DFT results

Task: estimate the PET-OMat-S+D3(BJ) (machine-learned potential) result for Li2NbAsO6 (space group R3).
Answer: volume 10.3 Å³ per atom

Q: What does rSCAN give for LuAlNb2O8 (space group Cm) (remark: doubtful: it includes the strain energy of another functional's geometry)?
A: The formation energy is -3.10 eV per atom.